{"compound": "SbSeCl", "space_group": "C2/m", "system": "freestanding sheet, thickness of 4 layers", "method": "r2SCAN+D3(BJ)", "electron affinity χ [eV]": 4.9}